Hg2 Mg1 Te3(100) surface (#119), 9.2 Å slab by DFT-PBE (remark: doubtful: it includes the strain energy of another functional's geometry) => surface energy γ 0.16 J/m^2
matlockite-type YOCl(100) surface, 9.8 Å slab by DFT-PBE => surface energy γ 0.71 J/m^2
C1 Hf1 N1 Ta1(11-20) surface (#160), 9.5 Å slab by DFT-PBEsol => surface energy γ 3.18 J/m^2
layered LiMoO2(11-20) surface (#166), 6.9 Å slab by DFT (LDA) (remark: doubtful: it includes the strain energy of another functional's geometry) => surface energy γ 2.25 J/m^2
ordered HgS0.8Se0.2(100) surface (#119), 4.2 Å slab by DFT-PBEsol => surface energy γ 0.18 J/m^2
hcp Y(10-11) surface, 8.2 Å slab by DFT (LDA) => surface energy γ 1.18 J/m^2
Pb3 S2 Se1(11-20) surface (#164), 8.6 Å slab by PET-MAD-S 1.6 (machine-learned potential) => surface energy γ 0.28 J/m^2
C14 ZrAl2 (P63/mmc), (10-10) surface, 4.6 Å film by MS2 (remark: doubtful: it includes the strain energy of another functional's geometry) => surface energy γ 1.81 J/m^2
TiMoC (I-4m2), (100) surface, 6.3 Å film by SevenNet-0 (machine-learned potential) => surface energy γ 2.09 J/m^2
As2 B1 In1(11-20) surface (#160), 7.5 Å slab by DFT (LDA) => surface energy γ 0.29 J/m^2
thortveitite-type Sc2Si2O7(110) surface, 10.2 Å slab by DFT-PBE (remark: doubtful: it includes the strain energy of another functional's geometry) => surface energy γ 0.79 J/m^2
ZrSn2 (Fddd), (010) surface, 9.7 Å film by DFT-r2SCAN (remark: doubtful: it includes the strain energy of another functional's geometry) => surface energy γ 1.12 J/m^2
zinc-blende CdSe (F-43m), (110) surface, 17.2 Å film by SevenNet-l3i5 (machine-learned potential) => surface energy γ 0.27 J/m^2
Ga1 Nb1 O4(010) surface (#65), 13.4 Å slab by MACE-MPA-0 (machine-learned potential) => surface energy γ 0.27 J/m^2
B1 Co2(101) surface (#140), 4.8 Å slab by DFT (LDA) (remark: doubtful: it includes the strain energy of another functional's geometry) => surface energy γ 3.36 J/m^2
C1 N5 Ti6(010) surface (#12), 13.6 Å slab by DFT-r2SCAN (remark: doubtful: it includes the strain energy of another functional's geometry) => surface energy γ 2.87 J/m^2